Simulation summary

| compound | space group | case | theory | remark | result |
|---|---|---|---|---|---|
| monoclinic Hg1 Se3 Zn2(010) slab | No. 9 | d_slab = 6.2 Å | HSE03 | - | ionization energy 5.99 eV |
| monoclinic Cd1 Pb1 Sn2 Te4 | No. 10 | neutral antisite Te on the Pb sublattice (Te(Pb)), vs. pure elements, 32 atoms/cell | SOGGA | doubtful: it includes the strain energy of another functional's geometry | E_f 1.14 eV |
| orthorhombic As1 Co1 Sc2 | No. 38 | - | r2SCAN meta-GGA | - | E_f -0.84 eV atom⁻¹ |
| orthorhombic ordered Mg0.5Hg0.5Se | No. 33 | - | DFT (PBEsol) | - | calculated widest gap in the density of states around EF 0.781 eV; calculated HOMO-LUMO gap 0.781 eV |
| orthorhombic Ir1 La3(100) slab | No. 62 | d_slab = 7.3 Å | HSE06 hybrid DFT | doubtful: it includes the strain energy of another functional's geometry | specific surface energy 0.90 J/m2 |
| tetragonal Ca2 Ga1 Pt4 Si3 | No. 115 | - | r2SCAN meta-GGA | - | lattice parameter a 4.176 Å; length of lattice vector c 10.12 Å |
| trigonal Ge7 Si2 Sn3 | No. 156 | neutral antisite Ge on the Sn sublattice (Ge(Sn)) (next to 1 Si and 3 Sn), vs. pure elements, 36 atoms/cell | PET-OMat-S (machine-learned potential) | - | E_f -0.35 eV |
| orthorhombic Ge1 Si5 | No. 38 | substitutional Sn on the Ge site (Sn(Ge)), 1-in-12 replacement | M06-SX | - | calculated widest gap in the density of states around EF 0.801 eV; calculated HOMO-LUMO gap 0.801 eV |
| rhombohedral B4 In1 N4 P1 | No. 160 | neutral P vacancy (V(P)), cell size N_atoms = 40 | WC | - | D(E) averaged from about 0.4 eV below to about 0.4 eV above EF 0.127 states/eV per atom |
| orthorhombic Fe1 Ni5 Pt2 | No. 65 | neutral interstitial O (O(i)), cell size N_atoms = 32 | r2SCAN meta-GGA | - | maximum host-atom displacement 0.175 Å |
| wurtzite GaAs | No. 186 | substitutional Hg on the Ga site (Hg(Ga)), 1-in-18 replacement | PBEsol+D3(BJ) | doubtful: it includes the strain energy of another functional's geometry | ΔE_sub 1.47 eV |
| tetragonal Fe2 Ni2 Pd1 Pt1(110) slab | No. 123 | d_slab = 7.4 Å | HISS | - | magnetic moment per atom 1.51 Bohr magnetons per atom |